Simulation summary

compound	system	method	remark	result
Ge(111), with one H on each top Ge atom	etch step (*Ge)SiF3 + H2O(g) → *GeH + SiF3(OH)(g) (H2O breaking the last Si-Ge back bond), 1.25 nm² cell	HSE06-D3(BJ)//r2SCAN+rVV10	its k-points omit Γ, so the gap may be too wide	calculated E_gap (thin slab, incl. surface states, before reaction) 1.82 eV; E_HOMO − E_vac of the slab before reaction -5.27 eV; lowest unoccupied orbital energy of the initial slab on the absolute vacuum scale -3.45 eV; calculated thin-slab energy gap at the reaction saddle point, taking surface states into account 1.80 eV; calculated gap between the highest occupied and lowest unoccupied levels of the thin slab, surface states included, after the step and loss of any gaseous product 1.82 eV; highest occupied energy level of the slab relative to vacuum after the reaction step and removal of any gaseous product -4.87 eV
amorphous SiO2 surface with 4.1 fluorine atoms per square nanometer	etch step (*O)SiF3 + NF3(g) → *ONF2 + SiF4(g) (NF3 breaking the last Si-O back bond; once the site has reacted with 1 HF), initial d(Si-F) = 1.56, 1.57, 1.57 Å and d(Si-O) = 1.61 Å at the reacting Si, 1.61 Å bond broken, cell area 1.45 nm²	HSE06-D3(BJ)//r2SCAN+rVV10	one edge is a state of the slab's back; one patch of a glass that a learned potential made; one site of one small amorphous model; the surface is metastable, as it has a lower form	calculated E_gap (thin slab, incl. surface states, before reaction) 7.63 eV; E_HOMO − E_vac of the slab before reaction -9.85 eV; lowest unoccupied orbital energy of the initial slab on the absolute vacuum scale -2.22 eV; calculated thin-slab energy gap at the reaction saddle point, taking surface states into account 1.14 eV; calculated gap between the highest occupied and lowest unoccupied levels of the thin slab, surface states included, after the step and loss of any gaseous product 7.17 eV; highest occupied energy level of the slab relative to vacuum after the reaction step and removal of any gaseous product -9.48 eV
H-terminated Si(100)-(2×1) with one H per dimer atom	reaction Si-H* + InCp → Si-In* + CpH (ligand exchange on a hydrogen-ended surface), 1.18 nm² surface cell	HSE06-D3(BJ)//r2SCAN+rVV10	its k-points omit Γ, so the gap may be too wide	calculated energy gap of the unreacted thin slab including surface states 2.12 eV; E_HOMO − E_vac of the slab before the reaction step -5.50 eV; position of the initial slab's lowest empty electronic state relative to E_vac -3.38 eV; calculated E_LUMO − E_HOMO of the thin slab in the TS configuration (surface states counted) 1.56 eV; calculated electronic gap of the thin slab model with its surface states following the reaction and release of any volatile product 1.84 eV; slab HOMO energy vs. vacuum after reaction (any gas-phase product removed) -4.94 eV